Calculated properties

Task: estimate the r²SCAN+D3(BJ)-ATM result for Mg3BeH4F4 [No. 5].
Answer: electron effective mass 0.95 m₀

Task: estimate the DFT (PBEsol) result for Ba4AsSe2F [P2/m] (remark: doubtful).
Answer: electron effective mass 0.34 m₀

Q: What does r²SCAN+rVV10 give for Fr6Te2SeS [No. 143] (remark: doubtful)?
A: The electron effective mass is 0.64 m₀.

Task: estimate the HSE06 hybrid DFT result for Ga5N3O3 [Pmm2].
Answer: electron effective mass 0.26 m₀

Task: estimate the r2SCAN meta-GGA result for BaCaBiBr [No. 166].
Answer: electron effective mass 0.67 m₀

Task: estimate the r²SCAN+rVV10 result for Cd3Zn4Se7 [No. 146].
Answer: electron effective mass 0.11 m₀

Task: estimate the GLLB-SC result for MgCN2 [No. 166] (remark: doubtful: the differences between the cells may be largely numerical noise or rounding).
Answer: electron effective mass 1.14 m₀

Q: What does r2SCAN meta-GGA give for Ba2Lu2O5 [No. 46]?
A: The electron effective mass is 0.53 m₀.

Task: estimate the DFT (PBEsol) result for RbAgH2Br4 [No. 23].
Answer: electron effective mass 0.35 m₀

Q: What does rMGGAC give for MgCdGe2As4 [No. 82]?
A: The electron effective mass is 0.12 m₀.

Q: What does r2SCAN meta-GGA give for LaYSc2Ge2O10 [No. 5]?
A: The electron effective mass is 0.49 m₀.

Q: What does DFT (PBEsol) give for SrScInO4 [No. 36]?
A: The electron effective mass is 0.42 m₀.

Q: What does DFT (PBEsol) give for Mg2Cd3HgS6 [No. 156]?
A: The electron effective mass is 0.13 m₀.

Task: estimate the DFT-LDA result for HgAlSF [No. 156].
Answer: electron effective mass 0.34 m₀

Task: estimate the r2SCAN meta-GGA result for Zn4STe3 [No. 121].
Answer: electron effective mass 0.14 m₀

Task: estimate the HSE06+D3(BJ) result for Sc2CF2 [No. 164].
Answer: electron effective mass 0.59 m₀

Task: estimate the r2SCAN meta-GGA result for Li3Nb3FeOs2Sn3 [Imm2] (remark: doubtful).
Answer: electron effective mass 0.39 m₀

Q: What does r2SCAN meta-GGA give for ScGa4AlN6 [No. 156]?
A: The electron effective mass is 0.22 m₀.

Task: estimate the rMS-RPBEl result for Ca4SbCl5 [No. 71] (remark: doubtful).
Answer: electron effective mass 0.52 m₀

Task: estimate the r²SCAN+D3(BJ) result for In2TeSe [No. 187].
Answer: electron effective mass 0.09 m₀

Task: estimate the mTASK result for In2S2Se [No. 44].
Answer: electron effective mass 0.30 m₀

Task: estimate the DFT (PBEsol) result for Sc4GeO8 [No. 12].
Answer: electron effective mass 0.82 m₀

Q: What does SCAN give for SrAl2Ge2O8 [No. 147]?
A: The electron effective mass is 0.44 m₀.

Q: What does DFT-LDA give for ScIn3O6 [No. 146]?
A: The electron effective mass is 0.27 m₀.

Task: estimate the r2SCAN meta-GGA result for ZrSn3S5Se3 [No. 160].
Answer: electron effective mass 0.42 m₀

Q: What does LMBJ give for CaSc2O4 [No. 11]?
A: The electron effective mass is 1.48 m₀.

Task: estimate the PBEsol+U result for Sr2HgO3 [No. 139].
Answer: electron effective mass 0.31 m₀

Q: What does r2SCAN meta-GGA give for Ba2AuN [No. 166]?
A: The electron effective mass is 0.26 m₀.

Q: What does DFT (PBEsol) give for Rb2ZnGeTe4 [No. 121]?
A: The electron effective mass is 0.31 m₀.

Task: estimate the mBJ result for MgGeO3 [No. 155].
Answer: electron effective mass 0.40 m₀

Task: estimate the r²SCAN+D3(BJ)-ATM result for Mg2Sc2S2Se3 [P-3m1].
Answer: electron effective mass 3.91 m₀

Q: What does r²SCAN+D3(BJ)-ATM give for BaSrHfPtO6 [Cm] (remark: doubtful)?
A: The electron effective mass is 0.46 m₀.